1. SnCu3Pt4(1 0 0) (space group I4/mmm, tetragonal), 8.0 Å thick film: PBEsol work function 5.03 eV
2. In5AgNi2Pd2 (space group P3m1, trigonal), neutral V(Ni) (site 2 of 2), 30-atom simulation cell, with respect to the elemental phases: HSE06 (remark: doubtful: it includes the strain energy of another functional's geometry) defect formation energy 0.46 eV
3. MoWSSe3 (space group Pmc21, orthorhombic): r²SCAN+D3(BJ) hole mass (harmonic mean over directions) 0.847 m_e
4. Al9Pt3Ir3W5Mo4 (space group P1, triclinic): r2SCAN energy of mixing from Mo3IrPtAl3 and W3IrPtAl3 in the P3 structure -0.301 meV/atom